DFT (PBEsol) run on TaW2N3 (tantalum tungsten nitride) [Amm2, no. 38], -1.5% biaxial strain in the (100) plane finished: longest Ta–X distance (X = first-shell neighbor) = 2.199 Å, (100) out-of-plane strain = 0.907 %